Calculated properties

Formula  Space group  Method  Remark  Result
Fm-3m Be2C(111) on Pn-3m Cu2O(111)  -  r2SCAN+rVV10  -  work of separation 1.86 J/m2; shortest film–substrate distance 1.58 Å; dipole-induced potential shift at the interface -1.13 eV
rhombohedral MoS2(0001) with a K(110) overlayer  -  r2SCAN+rVV10  -  shortest film–substrate distance 3.05 Å; dipole-induced potential shift at the interface -2.30 eV
rhombohedral oxyfluoride-type YOF(0001)–La(001) interface  -  r2SCAN+rVV10  -  film–substrate separation 2.39 Å
tetragonal GeO2(100) with a RuAl(110) overlayer  -  r2SCAN+rVV10  -  shortest film–substrate distance 1.76 Å; dipole-induced potential shift at the interface -0.909 eV
film of Ga(100) on GeSe(100)  -  r2SCAN+rVV10 with HSE06 band edges  this method failed a lab check: a barrier's change between two metals on one substrate  ΦBn 0.762 eV; ΦBp 0.570 eV
BaSnO3(100) with a XeF2(211) overlayer, coincidence cell 2  -  r2SCAN+rVV10  -  work of separation 0.566 J/m2; shortest film–substrate distance 2.14 Å; dipole-induced potential shift at the interface -0.607 eV
monoclinic In5P3S3  #8  r2SCAN+rVV10  -  formation energy from the elements -0.50 eV/atom
Zn2V2O7(110) with a TlInS2(0001) overlayer  -  r2SCAN+rVV10  -  work of separation 0.329 J/m2; shortest film–substrate distance 3.03 Å; dipole-induced potential shift at the interface -0.803 eV
LaGaO3/LaAlO3 on NdGaO3(001)  -  a dielectric-dependent hybrid + spin-orbit coupling  -  VBO (first layer relative to the second layer) -0.185 eV; calculated energy gap of the first layer 5.95 eV; calculated energy gap of the second layer 5.44 eV
AlSb(110) with a HoMg(110) overlayer  -  r2SCAN+rVV10  -  shortest film–substrate distance 2.79 Å; dipole-induced potential shift at the interface -0.540 eV
ZrGeTe4(010)/Si(110) junction  -  r2SCAN+rVV10 with HSE06 band edges  -  VBO (film relative to the substrate) 0.106 eV; CBO (film relative to the substrate) -0.371 eV
LiC(101) with an Ag(111) overlayer  -  r2SCAN+rVV10  this method failed a lab check: work of separation  work of separation 0.471 J/m2
YH2(111) with a LaTe(100) overlayer  -  r2SCAN+rVV10  -  work of separation 0.784 J/m2; shortest film–substrate distance 2.40 Å; ΔΦ (film relative to the substrate) -0.130 eV
CaF2(110)/CuGaSe2(110) junction  -  r2SCAN+rVV10 with HSE06 band edges  -  VBO (film relative to the substrate) -5.16 eV; CBO (film relative to the substrate) 2.97 eV
trigonal SiO2(10-10) with a MgSb2O6(101) overlayer  -  r2SCAN+rVV10  -  shortest film–substrate distance 1.60 Å
SrCO3(100) with a TaS2(0001) overlayer  -  r2SCAN+rVV10  this method failed a lab check: work of separation  work of separation 0.299 J/m2
Hg0.5625Cd0.4375S0.625Se0.1875Te0.1875/CdS0.75Te0.25 on GaSb(001)  -  HSE06 + spin-orbit coupling  -  CBO (second layer relative to the first layer) 0.652 eV; VBO (first layer relative to the second layer) 0.136 eV; calculated energy gap of the first layer 0.616 eV; calculated energy gap of the second layer 1.40 eV
Zn on top of SiGe(110)  -  DFT-r2SCAN  -  specific interface energy γi 0.839 J/m2
PdSe(001) with a ScGe(010) overlayer  -  r2SCAN+rVV10  -  shortest film–substrate distance 2.32 Å; dipole-induced potential shift at the interface -2.01 eV
SnSb2Te4/PtTeS bilayer  -  r2SCAN+rVV10  unreliable, as it has next to no gap  interfacial binding energy (Eb) 17.0 meV/Å²; interfacial distance 3.28 Å; interface dipole (ID) -0.695 eV
MoSi2-type OsAl2  -  DFT-r2SCAN  -  calculated density 9.79 g/cm³; signed distance to the hull of all other phases (positive above) -87 meV per atom; atomization energy per atom 5.73 eV/atom
I4/mcm CuAl2(110) on P63/mmc BN(0001)  -  r2SCAN+rVV10 with HSE06 band edges  this method failed a lab check: a barrier's change between two metals on one substrate  ΦBn 2.56 eV; ΦBp 2.95 eV
SrTiO3(110) with a CaO2(001) overlayer  -  r2SCAN+rVV10  -  work of separation 1.07 J/m2; shortest film–substrate distance 2.15 Å; dipole-induced potential shift at the interface -1.03 eV
ZrNBr/SnS bilayer  -  r2SCAN+rVV10 with HSE06 band edges  -  CBO (top layer relative to the bottom layer) -1.49 eV
Cu3VS4(110)/K2S(110) junction  -  r2SCAN+rVV10 with HSE06 band edges  -  VBO (film relative to the substrate) 0.356 eV; CBO (film relative to the substrate) -0.997 eV
In0.4375Al0.5625As0.375Sb0.625–AlSb heterointerface (substrate: GaSb(001))  -  HSE06 + spin-orbit coupling  -  CBO (second layer relative to the first layer) 0.342 eV; VBO (first layer relative to the second layer) 0.0229 eV; calculated energy gap of the first layer 1.09 eV; calculated energy gap of the second layer 1.46 eV
SnSe(010) [Cmcm] with a Ni3B(010) overlayer  -  r2SCAN+rVV10  this method failed a lab check: work of separation  work of separation 2.30 J/m2
trigonal GeO2(10-11) with a Pt(110) overlayer, coincidence cell 4  -  r2SCAN+rVV10  -  shortest film–substrate distance 1.98 Å
PtTeS/ZrS2 bilayer  -  HSE06 with r2SCAN's spin-orbit shift  -  calculated energy gap of the bottom layer 1.98 eV; calculated energy gap of the top layer 1.23 eV
monoclinic ditungsten trinitride  #12  DFT-r2SCAN  -  magnetic moment per atom 0.00 μ_B/atom
Mg3Ti/a-Al2O3 interface  -  DFT-r2SCAN  a learned potential made the glass; this method failed a lab check: effective work function on HfO₂  effective gate work function φm,eff 3.36 eV
film of Nb3Pt(100) on B6O(01-12)  -  r2SCAN+rVV10 with HSE06 band edges  this method failed a lab check: a barrier's change between two metals on one substrate  ΦBn 0.945 eV; ΦBp 1.86 eV